DFT results

compound; space group; system; method; result
Sr2ZnPAs; P2_1/m; (100)-oriented surface, 7.0 Å film; r²SCAN; ionization potential 3.21 eV
Ti4TaAl5; P2/m; neutral Ta(Ti) center (next to 8 Al and 4 Ti), 30-atom cell; r²SCAN; density of states within about 0.4 eV of the Fermi level 0.676 states/eV per atom